DFT results

We ran LAK on r2SCAN geometries on an O atom (neighbours Ga at 1.80 Å (which has 4 O), Zn at 1.95 Å (4 O), In at 2.08 Å (3 O); 1.72 Å from the defect) at an O vacancy (charge 0; the missing O was bonded to 3 In and 1 Ga; nearest metals In at 2.2 Å, Ga at 2.2 Å, In at 2.4 Å, In at 2.8 Å and In at 3.0 Å) in a-InGaZnO4 at a low density of 5.53 g/cm³ (remark: such values missed their lab check; a learned potential made the glass) and found that its C_Q(¹⁷O) is 3.66 MHz and its asymmetry ηQ of the quadrupole coupling tensor is 0.60.